tetragonal Hf₅CoZn₄ (P4/mmm) by GGA-PBEsol => enthalpy of formation -0.24 eV/atom
monoclinic ordered In₀.₂₅Al₀.₆₂₅Ga₀.₁₂₅Te₀.₅S₀.₅ (Cm), +1.2% (100) biaxial strain by rVV10 => atomic volume 28.3 A^3/atom